Calculations on a Ga atom (bonded to 4 O; 3.46 Å from the defect) at an O vacancy (charge 0; the missing O was bonded to 1 In and 3 Zn; nearest metals Zn at 1.7 Å, Zn at 1.9 Å, In at 2.0 Å, Zn at 2.5 Å and Ga at 3.5 Å) in amorphous form of InGaZnO4 with DFT-r2SCAN (remark: not checked against measurements; a learned potential made the glass; it may ionize in a larger cell; with the core hole its sign may differ) yield an initial-state Ga 1s binding-energy shift (relative to its element's mean in the defect-free film) of -0.05 eV and an initial-state Ga 1s binding-energy shift (relative to the same atom without the defect) of 0.00 eV.
Calculations on a Ga atom (bonded to 4 O; 3.50 Å from the defect) at interstitial H (charge +1; as a hydroxyl; nearest metals Ga at 2.4 Å, Ga at 2.4 Å, Ga at 2.7 Å, Ga at 2.7 Å and Ga at 2.7 Å) in amorphous form of Ga2O3 with DFT-r2SCAN (remark: not checked against measurements; a learned potential made the glass; without the cell's charged background, about 0.2 eV higher per unit of positive charge; with the core hole its sign may differ) yield an initial-state Ga 1s binding-energy shift (relative to its element's mean in the defect-free film) of 0.29 eV and an initial-state Ga 1s binding-energy shift (relative to the same atom without the defect) of 0.01 eV.
Calculations on a Ga atom (bonded to 5 O; 3.48 Å from the defect) at interstitial H (charge -1; as a hydroxyl; nearest metals Zn at 2.4 Å, In at 2.7 Å, In at 2.8 Å, Ga at 2.8 Å and Ga at 3.0 Å) in amorphous In-Ga-Zn oxide (In:Ga:Zn = 1:3:2) with DFT-r2SCAN (remark: not checked against measurements; a learned potential made the glass; it may ionize in a larger cell; metals trap two of the electrons, and in HSE06 such forms are almost never as stable as charge +1; without the cell's charged background, about 0.2 eV higher per unit of positive charge; with the core hole its sign may differ) yield an initial-state Ga 1s binding-energy shift (relative to its element's mean in the defect-free film) of -0.07 eV and an initial-state Ga 1s binding-energy shift (relative to the same atom without the defect) of 0.00 eV.
With DFT-r2SCAN, we obtain for a Ga atom (bonded to 5 O; 3.85 Å from the defect) at interstitial H (charge -1; as H on metal; nearest metals Ga at 1.7 Å, Zn at 1.7 Å, Ga at 2.5 Å, Zn at 2.7 Å and Ga at 3.0 Å) in In-Ga-Zn oxide (amorphous, 1:2:1 metal atomic ratio) (remark: not checked against measurements; a learned potential made the glass; usually not the lowest form at this charge; includes a lasting rearrangement of the glass; without the cell's charged background, about 0.2 eV higher per unit of positive charge; with the core hole its sign may differ) an initial-state Ga 1s binding-energy shift (relative to its element's mean in the defect-free film) of 0.07 eV and an initial-state Ga 1s binding-energy shift (relative to the same atom without the defect) of 0.02 eV.
Calculations on a Ga atom (bonded to 4 O; to 5 O without the defect; 2.21 Å from the defect) at an O vacancy holding one H (charge -1; as H on metal; the missing O was bonded to 1 In and 3 Ga; nearest metals In at 2.0 Å, Ga at 2.1 Å, Ga at 2.2 Å, Ga at 2.4 Å and Ga at 3.2 Å) in amorphous In-Ga oxide (In:Ga = 1:2) with DFT-r2SCAN (remark: not checked against measurements; a learned potential made the glass; metals trap two of the electrons, and in HSE06 such forms are almost never as stable as charge +1; without the cell's charged background, about 0.2 eV higher per unit of positive charge; with the core hole its sign may differ) yield an initial-state Ga 1s binding-energy shift (relative to its element's mean in the defect-free film) of 0.63 eV and an initial-state Ga 1s binding-energy shift (relative to the same atom without the defect) of 0.26 eV.
With DFT-r2SCAN, we obtain for a Ga atom (bonded to 4 O; 3.08 Å from the defect) at interstitial H (charge +1; as a hydroxyl; nearest metals Zn at 2.5 Å, Ga at 2.5 Å, In at 2.6 Å, In at 2.8 Å and In at 2.9 Å) in In-Ga-Zn oxide (amorphous, 3:1:2 metal atomic ratio) (remark: not checked against measurements; a learned potential made the glass; without the cell's charged background, about 0.2 eV higher per unit of positive charge; with the core hole its sign may differ) an initial-state Ga 1s binding-energy shift (relative to its element's mean in the defect-free film) of 0.17 eV and an initial-state Ga 1s binding-energy shift (relative to the same atom without the defect) of -0.14 eV.
Calculations on a Ga atom (bonded to 4 O; 3.69 Å from the defect) at an O vacancy holding one H (charge +1; as H on metal; the missing O was bonded to 3 In; nearest metals In at 2.0 Å, In at 2.1 Å, In at 2.5 Å, Ga at 3.2 Å and In at 3.5 Å) in a-In-Ga-O (cation ratio In:Ga = 1:1) with DFT-r2SCAN (remark: not checked against measurements; a learned potential made the glass; without the cell's charged background, about 0.2 eV higher per unit of positive charge; with the core hole its sign may differ) yield an initial-state Ga 1s binding-energy shift (relative to its element's mean in the defect-free film) of 0.10 eV and an initial-state Ga 1s binding-energy shift (relative to the same atom without the defect) of 0.26 eV.
With DFT-r2SCAN, we obtain for a Ga atom (bonded to 4 O; 2.79 Å from the defect) at an O vacancy holding two H (charge +2; as one H on metal and a hydroxyl; the missing O was bonded to 1 In and 2 Ga; nearest metals Ga at 1.6 Å, Ga at 2.0 Å, In at 2.6 Å, Ga at 3.2 Å and Ga at 3.3 Å) in In-Ga-Zn oxide (amorphous, 1:4:1 metal atomic ratio) (remark: not checked against measurements; a learned potential made the glass; without the cell's charged background, about 0.2 eV higher per unit of positive charge; with the core hole its sign may differ) an initial-state Ga 1s binding-energy shift (relative to its element's mean in the defect-free film) of -0.10 eV and an initial-state Ga 1s binding-energy shift (relative to the same atom without the defect) of 0.21 eV.
With DFT-r2SCAN, we obtain for a Ga atom (with a share of the trapped electrons; neighbours O at 1.82, 1.85 and 1.89 Å; nearest metal In at 2.89 Å; 1.63 Å from the defect) at an O vacancy (charge 0; the missing O was bonded to 2 In and 1 Ga; nearest metals Ga at 1.6 Å, In at 1.7 Å, In at 2.2 Å, Zn at 3.8 Å and In at 3.9 Å) in In-Ga-Zn oxide (amorphous, 2:1:1 metal atomic ratio) (remark: not checked against measurements; a learned potential made the glass; with the core hole its sign may differ) an initial-state Ga 1s binding-energy shift (relative to its element's mean in the defect-free film) of 0.43 eV and an initial-state Ga 1s binding-energy shift (relative to the same atom without the defect) of 0.59 eV.
With DFT-r2SCAN, we obtain for a Ga atom (bonded to 4 O and 1 H; to 5 O without the defect; 1.83 Å from the defect) at an O vacancy holding two H (charge +2; as one H on metal and a hydroxyl; the missing O was bonded to 3 Ga; nearest metals Ga at 1.6 Å, Ga at 2.0 Å, Ga at 2.3 Å, Zn at 3.1 Å and Ga at 3.2 Å) in a-Ga-Zn-O (cation ratio Ga:Zn = 2:1) (remark: not checked against measurements; a learned potential made the glass; without the cell's charged background, about 0.2 eV higher per unit of positive charge; with the core hole its sign may differ) an initial-state Ga 1s binding-energy shift (relative to its element's mean in the defect-free film) of 0.87 eV and an initial-state Ga 1s binding-energy shift (relative to the same atom without the defect) of 0.57 eV.